DFT results

crystal; case; method; remark; quadrupole coupling C_Q of ¹⁷O [MHz]
amorphous InGaZnO4 (cooled at 270 K/ps); "O atom (bonded to 1 In, 1 Ga and 2 Zn; 3.37 Å from the defect) at an O vacancy holding one H (charge -1; as H on metal; the missing O was bonded to 1 In, 1 Ga and 2 Zn; nearest metals Zn at 1.7 Å, Zn at 1.8 Å, Ga at 1.8 Å, In at 2.6 Å and Zn at 3.3 Å)"; LAK on r2SCAN geometries; "such values missed their lab check; a learned potential made the glass; it may ionize in a larger cell; metals trap two of the electrons, and in HSE06 such forms are almost never as stable as charge +1"; 3.03